First-principles data

Within rVV10, FePb2C6P6 [P-3] (remark: doubtful) is found to have a directional harmonic mean hole mass ⟨1/mh*⟩⁻¹ of 0.756 m_e.
orthorhombic Ta11Cr [Cmmm, orthorhombic] (+1.6% biaxial strain parallel to (100)) was studied in PBEsol, where its volume per atom equals 17.4 A^3/atom.
trigonal Mo2C (molybdenum hemicarbide) [P-31m, trigonal] was studied in PBEsol, where its formation energy equals -0.19 eV/atom. When Mo2C (phase not stated) is measured, the formation enthalpy is -10.9 kcal/mol, or -0.158 eV/atom (298 K).
monoclinic Sr2TiNbO6 [C2/m, monoclinic] was studied in SOGGA, where its volume per atom equals 12.3 A^3/atom.
monoclinic Ir4BSi [C2/m, monoclinic] was studied in r2SCAN, where its formation energy equals -0.25 eV/atom.
orthorhombic KNaBi2Ti4O12 [Amm2, orthorhombic] was studied in PBEsol (remark: doubtful: it relaxed to a cell whose proportions differ from the given one's by over 8%), where its formation energy equals -2.53 eV/atom.
Within rev-vdW-DF2, cubic In2BiSe [Fd-3m, cubic] is found to have a D(E) averaged from about 0.4 eV below to about 0.4 eV above EF of 0.492 states/eV per atom.
NiZn7 [Fm-3m] (-1.2% biaxial strain in the (111) plane) was studied in r2SCAN, where its D(E) averaged from about 0.2 eV below to about 0.2 eV above EF equals 0.238 states/eV per atom, its elastic strain energy equals 3.094 meV/atom and its avg. in-plane stress (+ = tension) equals -2.915 GPa.